Calculated properties

r2SCAN+rVV10 predicts that hydroxylated α-Al2O3(1-102), with 4.1 terminal OH and 4.1 bridging OH per nm², after adsorbing 1.6 HF per nm² (surface unit cell of 1.22 nm²) (remark: from a provisional projection; the starting surface has a lower form) has an average ICOHP of the F-Al bonds for added F coordinated to 1 Al of -6.55 eV and a mean ICOBI per F–Al bond, added F with 1 Al neighbours of 0.47.